Computed values

Compound  Symmetry  System  Functional  Remark  Result
Co3Ga  Immm  -  TASK  -  net magnetic moment 1.31 μB/atom
Mg3BeS4  I-42m  -  DFT (PBEsol)  -  mean electron effective mass 0.44 m_e
Cu4AgNb  F-43m  -  MS1  -  formation energy 0.06 eV/atom
CoTaBaO6  P312  spins parallel  optB86b-vdW  doubtful: the cell isn't fully relaxed  largest spin moment on one atom 1.208 μB
MgBa2S2Br2  I4/mmm  +3.6% biaxial strain in the (001) plane, other dimensions held  r²SCAN+D4  doubtful: the reference from which the result counts may be unsound  energy relative to the unstrained cell 18.43 meV/atom
PtCo2V  P4/mmm  -  optB86b-vdW+SOC  doubtful  density of states within about 0.2 eV of the Fermi level 0.669 states/eV per atom; largest spin moment on one atom 0.749 μB; largest orbital moment on one atom, in size 0.034 μB
ordered Mg0.4Cd0.6S  I-4m2  -  DFT (r2SCAN)  -  volume 24.2 Å³/atom
SnHf3C4  Pm  -  LAK  doubtful: it includes the strain energy of another functional's geometry  formation energy 0.29 eV/atom